DFT results

compound & functional & remark & r(Ru···C) of the scissile bond in the transition structure [Å] & TS imaginary mode frequency with a frozen slab (absolute value) [cm⁻¹] & net Bader charge on the adsorbate in the activated complex [e] & ZPE correction to the forward barrier [eV] \\
\hline
removal of the CH2C(CH)CH2 ligand from adsorbed Ru(CH2C(CH)CH2) on Ru(10-11) to form Ru* + CH2C(CH)CH2* & rev-vdW-DF2 & the saddle is mainly another motion than the bond's breaking & 2.40 & 106 & -0.64 & -0.04 \\